Calculated properties

## bixbyite In₂O₃ [Ia-3], yttrium on the indium site, charge +1, spin 1/2, on the In site with 6 O at a mean 2.19 Å, about C2 symmetry, nucleus: In with 5 O at 2.10 to 2.20 Å, 2.53 Å from the atom with the most spin, mean of 2 alike
DFT-HSE06 results
remark: the isotropic part lacks core polarization
A_iso(¹¹⁵In): -140 MHz
axial component of the ¹¹⁵In hyperfine tensor, (A∥ − a_iso)/2: 1.08 MHz